Calculated properties

PBEsol on rescaled r²SCAN geometries predicts that C at a vacancy trap on the B sublattice of TiB₂ (titanium diboride) [P6/mmm] (carbon with 3 B in its first coordination shell) (remark: not checked against measurements) has a vacancy trapping energy of interstitial carbon neglecting zero-point energy (positive when trapping is favorable) of 8.03 eV and a zero-point-corrected vacancy binding energy E_bind of interstitial C (ZPE from r2SCAN, positive when binding is favorable) of 8.03 eV.

r²SCAN+rVV10 on rescaled r²SCAN geometries predicts that C trapped at a vacancy of Ni in NiSi [Pnma] (C next to 4 Si and 1 Ni) (remark: not checked against measurements) has a vacancy trapping energy of interstitial carbon neglecting zero-point energy (positive when trapping is favorable) of 1.90 eV and a zero-point-corrected vacancy binding energy E_bind of interstitial C (ZPE from r2SCAN, positive when binding is favorable) of 1.91 eV.